First-principles data

[HSE06] Pa2KS5 (Immm, No. 71): sizes of the largest moments within atomic spheres (Pa) = 0.90 μB
[HSE06] Ti3PoCl7 (P3m1, No. 156): sizes of the largest moments within atomic spheres (Ti) = 0.84 μB
[HSE06] Hg2CuCs3Cl9 (P-3m1, No. 164): sizes of the largest moments within atomic spheres (Cu) = 0.67 μB
[HSE06] CsV2Cl8 (C2/m): sizes of the largest moments within atomic spheres (V) = 1.69 μB
[HSE06] Rb5P2Br2 (Cmce, No. 64): sizes of the largest moments within atomic spheres (P) = 0.14 μB
[HSE06] K2CaAtO6 (Fm-3m): sizes of the largest moments within atomic spheres (O) = 0.27 μB
[HSE06] CdBaIO6 (P312, No. 149): sizes of the largest moments within atomic spheres (O) = 0.29 μB
[HSE06] Mg3FeO6 (R-3): sizes of the largest moments within atomic spheres (Fe) = 2.72 μB, sizes of the largest moments within atomic spheres (O) = 0.41 μB
[HSE06] Mn3NbP6O24 (R3, No. 146): sizes of the largest moments within atomic spheres (Mn) = 2.79 μB, sizes of the largest moments within atomic spheres (O) = 0.18 μB
[HSE06] CdYNa2F8 (Pmmm, No. 47): sizes of the largest moments within atomic spheres (F) = 0.31 μB, sizes of the largest moments within atomic spheres (Cd) = 0.10 μB
[HSE06] Sr3FeC3N3 (P-3, No. 147): sizes of the largest moments within atomic spheres (Fe) = 1.28 μB
[HSE06] YMn2O6 (P-31m): sizes of the largest moments within atomic spheres (Mn) = 2.67 μB, sizes of the largest moments within atomic spheres (O) = 0.60 μB